crystal	symmetry	system	functional	lowest q = 0 optical phonon frequency ν_opt (minus sign if imaginary) [cm^-1]
W2Ta	Fmmm, #69	-	GGA-PBEsol	119.5
SnO2	P4_2/nmc, #137	constrained to the ZrO2 lattice	GGA-PBE	65.96
ordered AlP0.6As0.4	R3m, #160	-	PET-OMat-S (machine-learned potential)	55.54
K2CuBiCl6	Fm-3m, #225	-	GGA-PBEsol	-58.98